Simulation summary

With RPBE, we obtain for the CoRh (11-20) surface in P-6m2 (4.0 Å film) (remark: doubtful: it includes the strain energy of another functional's geometry) a surface energy γ of 2.28 J m⁻².